We ran r²SCAN+rVV10 on C12H6MnN2O4 [#15] and found that its G is 9.7 GPa, its Young's modulus is 25.3 GPa, its Poisson's ratio σ is 0.30, its mass per unit volume is 1.70 g/cm^3, its bulk modulus is 9.6 GPa and its universal anisotropy index A^U is 11.
We ran r2SCAN meta-GGA on intermetallic La3Rh7Sn2 [#166] and found that its V/N is 19.4 Å³/atom.
We ran r2SCAN meta-GGA on monosodium phosphate [#14] and found that its conduction-band density-of-states effective mass is 0.52 m_0, its effective density of states in the conduction band at 300 K is 9.5e+18 per cm³, its E_CB2 − E_CB1 is 0.71 eV, its hole effective mass is 23 m_0, its density of states effective mass of holes is 12 m_0 and its valence band effective density of states Nv at 300 K is 9.9e+20 per cm³.
When potassium sodium tin sulfide (KNaSnS2) [#12] is calculated with r2SCAN meta-GGA, the r2SCAN Eg w/o SOC is 1.89 eV.
We ran r²SCAN+rVV10 on barium calcium indium chloride (BaCaIn2Cl6) [#146] and found that its 5p-projected electron count per Ba site in the occupied bands is 6.0, its centroid of the occupied Ba 5p PDOS (E_VBM = 0) is -11.90 eV, its 5s-projected electron count per In site in the occupied bands is 1.9, its centroid of the occupied In 5s PDOS (E_VBM = 0) is -2.01 eV, its 5p-projected electron count per In site in the occupied bands is 0.8 and its 3p-projected electron count per Cl site in the occupied bands is 5.7.
When intermetallic MoPt9Cu2 [#123] is calculated with r2SCAN meta-GGA, the lightness (L*) is 87, the colour parameter a* is 2, the CIE b* is 2 and the colour coordinate C* (CIELAB) is 3.
When NiCuAl2 [P4/mmm] is calculated with r2SCAN meta-GGA, the bulk modulus B0 is 157 GPa.
When C10H11BrN4 [#2] is calculated with r²SCAN+rVV10, the effective mass of electrons is 4.40 m_0.
We ran r2SCAN meta-GGA on intermetallic TaCoIr [#194] and found that its density of states at the Fermi energy including spin-orbit interaction is 0.58 per eV per atom and its atomization energy per atom with SOC is 6.62 eV/atom.
We ran r2SCAN meta-GGA on palladium telluride (Pd5Te2) [#12] and found that its electronic DOS at the Fermi energy is 0.53 per eV per atom.
We ran r²SCAN+rVV10 on TlSe-type InGaTe2 and found that its average Bader volume of In is 26.9 Å^3, its average Bader volume of Ga is 16.9 Å^3 and its average Bader volume of Te is 37.7 Å^3.
When Ra2EuTeO6 [#225] is calculated with r2SCAN meta-GGA, the V/N is 16.4 Å³/atom.
When C14H14MnN2O5S2 [C2/c] is calculated with r²SCAN+rVV10, the 2p-projected electron count per N site in the occupied bands is 3.3, the centroid of the occupied N 2p PDOS (E_VBM = 0) is -5.31 eV, the 1s-projected electron count per H site in the occupied bands is 0.6, the centroid of the occupied H 1s PDOS (E_VBM = 0) is -7.32 eV, the 3d-projected electron count per Mn site in the occupied bands is 5.2 and the centroid of the occupied Mn 3d PDOS (E_VBM = 0) is -1.76 eV.
We ran r2SCAN meta-GGA on BaAg4Sb2 [P42/mnm] and found that its ε2 at 0.5 eV excluding the intraband (Drude) term is 8.2, its ε2 at 0.75 eV excluding the intraband (Drude) term is 14, its ε2 at 1 eV excluding the intraband (Drude) term is 17, its ε2 at 1.25 eV excluding the intraband (Drude) term is 12, its ε2 at 1.5 eV excluding the intraband (Drude) term is 14 and its ε2 at 2 eV excluding the intraband (Drude) term is 21.
We ran r2SCAN meta-GGA on La2Au2Sn [Immm] and found that its electric field gradient (EFG) Vzz at lanthanum nuclei is -5.60 ×10²¹ V/m², its η of the EFG at La is 0.37, its La quadrupolar coupling constant CQ (absolute value) is 27.9 MHz, its highest La NQR frequency is 5.89 MHz, its electric field gradient (EFG) Vzz at tin nuclei is -15.9 ×10²¹ V/m² and its η of the EFG at Sn is 0.00.
We ran r²SCAN+rVV10 on Rb4OsN3 [P-1] and found that its effective mass of electrons is 1.10 m_0.
When intermetallic ScTiCuZn [#216] is calculated with r2SCAN meta-GGA, the average Bader volume of Sc is 11.2 Å^3, the average Bader volume of Ti is 13.1 Å^3, the average Bader volume of Cu is 20.3 Å^3 and the average Bader volume of Zn is 20.6 Å^3.
We ran r2SCAN meta-GGA on TaNi6In [P4/mmm] and found that its unscreened plasma energy of the conduction electrons is 2.36 eV, its minimum unscreened ħω_p over polarizations is 2.23 eV, its lowest bulk plasmon energy is 15.02 eV, its plasmonic FOM (−Re ε/Im ε) at 633 nm is 0.40, its solar absorptivity of the opaque material is 35 % and its T_vis of a 10 nm film is 18 %.
When cerium copper selenide (CeCuSe2) [#14] is calculated with r2SCAN meta-GGA, the total magnetic moment per atom is 0.25 Bohr magnetons per atom.
We ran HSE06 hybrid DFT on Ba2CeCu2Se5 [C2/m] and found that its calculated direct band gap is 1.32 eV, its calculated Eg (with SOC) is 0.91 eV and its calculated lowest direct energy gap with spin–orbit effects is 1.15 eV.
When AcBi2O4Br [#123] is calculated with r2SCAN meta-GGA, the basal-plane hole effective mass is 1.0 m_0 and the hole effective mass along [001] is 1.6 m_0.
We ran r2SCAN meta-GGA on intermetallic Y2Pd3Ga4 [#64] and found that its ε1 at 633 nm is -9.2 and its imaginary part of the relative permittivity at 633 nm is 13.
We ran r2SCAN meta-GGA on lanthanum rhenium osmium boride (La2ReOs2B5) [#5] and found that its V/N is 14.7 Å³/atom.
We ran r2SCAN meta-GGA on Zr4Si3Sb5 [#115] and found that its worst-axis ρ0λ is 89.1 ×10⁻¹⁶ Ω m².